TmDy₂CeN₄ (No. 10)
functional: DFT (r2SCAN)
μ_tot (excl. Dy 4f and Tm 4f moments): 0.50 μB per formula unit
magnetization (excl. Dy/Tm 4f moments): 0.049 T
spin polarization at the Fermi level in percent, excluding the 4f moments of Dy and Tm: 70